Computed values

Crystal	System	Functional	Remark	Stretching force constant between Pt and O (the nearest O among the neighbors of Pt and of its starting site) [eV/Å²]	Stretching force constant between Pt and O (the 2nd nearest O among the neighbors of Pt and of its starting site) [eV/Å²]	Stretching force constant between Pt and O (the 3rd to 4th nearest O among the neighbors of Pt and of its starting site) [eV/Å²]
ZnO	Pt replacing Zn (PtZn), neutral off-site Pt, 2 unpaired electrons	r²SCAN	rough, as an atom is too loosely held to be harmonic	8.6	8.0	4.4